DFT results

With RPA@r2SCAN, we obtain for F6InRh (#148) an E_form of -2.1 eV per atom.